Computed values

Na2YAuI5Br in P1
functional: r²SCAN
harmonic average of the effective mass of holes over crystal directions: 0.824 m0

BaAu2Bi2 in P2_1/m, same cell size and shape as BaAu2Sb2
functional: PBEsol
remark: without LO-TO splitting
top zone-centre optical mode: 151 cm^-1

Ga4AsP3 in Cm
functional: PET-OMAD-S (machine-learned potential)
cell volume per atom: 20.7 Å^3/atom

LiBaAs in P-6m2
functional: rev-vdW-DF2
computed minimum direct band gap: 0.519 eV